{"formula": "Cd2HgSeTe2", "sg": "P3m1", "case": "(11-20) surface, 4.5 Å film", "xc": "HSEsol", "ionization potential [eV]": 5.87}
{"formula": "lithium iodide", "case": "(110) film, ≈10 Å thick, Li → Na substitution at the outermost Li sites", "xc": "DFT-LDA", "ionization potential [eV]": 5.28}
{"formula": "wurtzite-derived zinc silicon nitride", "case": "(010) slab, 9.5-Å-thick slab", "xc": "RPBE", "ionization potential [eV]": 5.94}
{"formula": "GaAl2Sb3", "sg": "P3m1", "case": "(11-20) surface, 10.9 Å film", "xc": "GGA-PBE", "ionization potential [eV]": 4.70}
{"formula": "Ga2TeSe", "sg": "R3m", "case": "sheet, 1 layer", "xc": "DFT-LDA", "remark": "doubtful", "ionization potential [eV]": 5.27}
{"formula": "ZnSnI6", "case": "sheet", "xc": "rSCAN", "ionization potential [eV]": 6.44}
{"formula": "GaAl2As3", "sg": "Imm2", "case": "(100) surface, 4.0 Å film", "xc": "GGA-PBE", "ionization potential [eV]": 5.47}
{"formula": "Cs2TiCl3Br3", "sg": "R3m, No. 160", "case": "(11-20) slab, 3.7-Å-thick slab", "xc": "HSE", "ionization potential [eV]": 7.26}
{"formula": "MgSiO3", "sg": "Pnma", "case": "(001) surface, 7.2 Å film", "xc": "GGA-PBE", "ionization potential [eV]": 6.65}
{"formula": "GeZrO4", "sg": "Cmmm, No. 65", "case": "(100) slab, 13.2-Å-thick slab", "xc": "r²SCAN", "ionization potential [eV]": 8.11}
{"formula": "Ga3Al2P5", "sg": "R3m", "case": "(11-20) surface, 3.9 Å film", "xc": "GGA-PBE", "ionization potential [eV]": 5.76}
{"formula": "TlAlPAs", "sg": "P3m1, No. 156", "case": "(11-20) slab, 6.2-Å-thick slab", "xc": "PBE0@PBE", "ionization potential [eV]": 6.10}
{"formula": "MgAl2H8", "sg": "P-3m1", "case": "sheet, 2 layers", "xc": "r²SCAN+D3(BJ)", "ionization potential [eV]": 8.14}
{"formula": "indium monotelluride", "sg": "R3m, No. 160", "case": "sheet, 2 ML", "xc": "RPBE+D3", "ionization potential [eV]": 5.01}
{"formula": "wurtzite indium(III) phosphide", "sg": "P63mc, No. 186", "case": "(10-10) slab, 7.3-Å-thick slab", "xc": "DFT-LDA", "ionization potential [eV]": 5.30, "experiment": "InP (F-43m): ionisation energy 5.7 eV (sum of gap and electron affinity)"}
{"formula": "InGaPAs", "case": "(11-20) film, ca. 8 Å thick, in the ordered crystal's own setting, outermost As sites occupied by Sb", "xc": "r²SCAN+rVV10", "ionization potential [eV]": 5.25}